Formula	Space group	System	Functional	Remark	Result
Hf5NbC3	P31m, no. 157	-	GGA-PBEsol	-	ΔH_f -0.65 eV/atom
Hg7ZnTe8	Amm2	neutral Hg vacancy (site 4 of 4), 32-atom cell, from the pure elements	r²SCAN	-	E_f 1.48 eV
Zr2Co3Al	P63/mmc	-	EAM (force field)	without LO-TO splitting	highest phonon wavenumber at q = 0 (without LO–TO splitting) 377 cm-1
Mg2Y2Cu	C2/c, no. 15	neutral missing Y atom (VY), 30-atom simulation cell, with respect to the elemental phases	SG4	doubtful: it includes the strain energy of another functional's geometry	E_f 1.96 eV
RhPd3	I4/mmm, no. 139	Co dopant on a Pd site (CoPd) (site 1 of 2), 1 of 24 replaced	r²SCAN	-	electronic density of states near the Fermi level (within about 0.4 eV) 1.086 states/eV per atom; spin polarization ratio near the Fermi energy -29.73 %; net magnetic moment of the simulation cell (spin only) 22.11 μ_B; maximum local spin moment 2.410 μ_B
Y5RuAg4 (101)	P4/mmm, no. 123	10.3 Å thick	r²SCAN	-	⟨d_NN⟩ 2.962 Å; separation of the film's two opposite outermost atomic planes 10.07 Å; minimum interatomic distance 2.642 Å
In4BSb5	Cm	Cd substituting for In (site 1 of 2), 1 in 12	HSE	-	electronic density of states near the Fermi level (within about 0.4 eV) 0.165 states/eV per atom
Ti7C2N5	C2/m	-	GGA-PBEsol	-	ΔH_f -1.68 eV/atom
A15 Nb3Ge	-	Fe dopant on a Ge site (FeGe), 1 of 8 replaced	SCAN+rVV10	-	electronic density of states near the Fermi level (within about 0.4 eV) 0.953 states/eV per atom
TmFe2Si2	I4/mmm, no. 139	-	MACE-MPA-0 (machine-learned potential)	-	volume per atom 14.7 Å³/atom
SrCoRuGe2 (100)	I-4m2, no. 119	8.2 Å thick	r²SCAN	-	⟨d_NN⟩ 2.485 Å; separation of the film's two opposite outermost atomic planes 6.550 Å; minimum interatomic distance 2.271 Å
4Hb-TaS2	-	Te dopant on a S site (TeS) (site 1 of 2), 1 of 24 replaced	r²SCAN+D3(BJ)	-	lattice constant a 3.350 Å; unit cell dimension c 24.02 Å; ⟨d_NN⟩ (dopant site, 3-fold coordination) 2.773 Å; atomic volume change ΔΩ/Ω_0 1.682 %
Pt6CuSb	P4/mmm	Rh substituting for Pt (next to 4 Cu and 8 Pt), 1 in 24	GGA-PBEsol	-	electronic density of states near the Fermi level (within about 0.4 eV) 0.748 states/eV per atom
CaNi5Al7	Imm2, no. 44	neutral missing Ni atom (VNi) (next to 6 Al and 4 Ni), 26 atoms per supercell	HSE03	-	electronic density of states near the Fermi level (within about 0.4 eV) 0.370 states/eV per atom
SrYAgSTe2	Cmcm, no. 63	neutral Ag on the Y site (AgY), 36-atom simulation cell, with respect to the elemental phases	GGA-PBEsol	-	E_f 5.15 eV
Mo3Ni	Pm-3n	-	r²SCAN	-	calculated E_g 0.00 eV
W2SnS5Te	Cm	-	rVV10	without LO-TO splitting	highest phonon wavenumber at q = 0 (without LO–TO splitting) 383 cm-1
CdAs2	I4_122, no. 98	Cu dopant on a Cd site (CuCd), 1 of 8 replaced	MACE-MPA-0 (machine-learned potential)	-	energy of substitution 0.72 eV
Sr2PdGa3 (11-20)	P-6m2, no. 187	8.7 Å thick	r²SCAN-L	doubtful: it includes the strain energy of another functional's geometry	surface formation energy 0.88 J/m2
Cd2Zn4S3Se3	Pm, no. 6	In dopant on a Zn site (InZn) (site 1 of 4), 1 of 8 replaced	HSE	doubtful: it includes the strain energy of another functional's geometry	energy of substitution 1.71 eV
ScPd2Zn3	P6/mmm, no. 191	In dopant on a Zn site (InZn), 1 of 18 replaced	GGA-PBEsol	-	electronic density of states near the Fermi level (within about 0.4 eV) 0.545 states/eV per atom
Sb4STe5	C2/m, no. 12	freestanding sheet, layer count 1	N12-SX	-	calculated E_g (direct) 1.177 eV
MoPt2	C2/m	-	r²SCAN	-	electronic density of states near the Fermi level (within about 0.4 eV) 0.574 states/eV per atom
VTeSe4	P-1, no. 2	freestanding sheet, 2L	r²SCAN+D3(BJ)	-	cleaving energy 0.45 J/m2